Computed values

Crystal, Space group, System, Theory, Result
monoclinic ScPb2BiO6, No. 14, -, HISS+SOC, calculated direct band gap 3.300 eV
CdHg2Zn2Te5, C2, "(100) surface, 10.0 Å film", HSE06, electron affinity χ 3.84 eV